* antipolar o-HfO2 (Pbca) with 9.38% of cation sites occupied by Sc and 9.38% by P, stress-free, one quasi-random Hf26Sc3P3O64 cell: r2SCAN+rVV10 Sc effective coordination number 6.4, mean bond length at Sc sites 2.165 Å, Hf effective coordination number 6.4, mean bond length at Hf sites 2.116 Å, P effective coordination number 4.0, mean bond length at P sites 1.557 Å